Calculated properties

Formula  Space group  System  Theory  Remark  Result
Cd₂OTe  I-42d  -  r2SCAN  -  mean atomic volume 24 Å3/atom
KFe₄Sb₁₂ skutterudite  -  -  r2SCAN  -  formation energy per atom 0.0 eV atom⁻¹
RbTiCdAs₂  Pmmn  -  r2SCAN  -  total magnetic moment per atom 0.0 μB per atom
Mg₂Ga₂O₅  C2  -  r2SCAN  -  formation energy per atom -2.5 eV atom⁻¹
TiNi₂Si₂Bi  P4mm  -  r2SCAN  the magnetic order is undecided  total magnetic moment per atom 0.0 μB per atom
YCuNiS₄  P3m1  -  r2SCAN+rVV10  -  mean atomic volume 19 Å3/atom
Ba₂CuCoN₂  P4₂/mnm  -  r2SCAN  -  max. atomic moment 1.53 μB; saturation magnetic polarisation J_s 0.00 T; abs(P(E_F)) 0.00 %; ferromagnetic stabilization energy relative to the lowest competing magnetic order -6 meV per magnetic atom
Cu₆ZnSn  P-1  -  r2SCAN  -  formation energy per atom 0.0 eV atom⁻¹
HfTaN3  Cmcm  -  B3LYP  -  formation energy per atom -1.4 eV atom⁻¹
CoZn₂In  Cmmm  -  r2SCAN  -  max. atomic moment 1.33 μB; saturation magnetic polarisation J_s 0.17 T; abs(P(E_F)) 95 %; ferromagnetic stabilization energy relative to the lowest competing magnetic order 11 meV per magnetic atom
CuGaCrO₄  C2/c  -  r2SCAN+U  -  mean atomic volume 10 Å3/atom
Co₃In  P4/nmm  -  r2SCAN  -  formation energy per atom 0.0 eV atom⁻¹
Ag₂Co(SO₄)F₃  P1  (110)-oriented surface  r2SCAN  -  surface formation energy 0.3 J m⁻²
In₃Te₄I  C2  -  r2SCAN+rVV10  -  crystallographic density D_x 5.45 g cm⁻³; energy relative to competing phases 41 meV per atom; cohesive energy 2.85 eV atom⁻¹
Zr6O6N2Se2S  P-3m1  -  r2SCAN+rVV10  -  crystallographic density D_x 5.84 g cm⁻³; cohesive energy 7.01 eV atom⁻¹
NaOH·H2O  C2/m  -  HSE06  -  calculated bandgap energy 5.9 eV